InAl3Sb4 (Pmm2, orthorhombic), neutral interstitial Li (Li(i)), cell size N_atoms = 32 by PBE -> calculated max. energy gap near EF 0.728 eV, calculated occupied-unoccupied gap 0.000 eV
Co (Fm-3m) by PBEsol -> magnetic moment per atom 1.6 μB per atom; vs observed: saturation moment per atom = 1.74 μB (fcc, saturation magnetization)
InGaO2 (R3m, rhombohedral), ultrathin sheet, thickness 1 layer by PET-MAD-S 1.6+D3(BJ) (machine-learned potential) -> cleavage energy Ecl 0.6 J/m2
Si5GeN8 (Pm, monoclinic), neutral vacant N site (Va(N)) (site 8 of 8), 28-atom cell, μi = μi(pure element) by PBE (remark: doubtful: it includes the strain energy of another functional's geometry) -> E_form 5.4 eV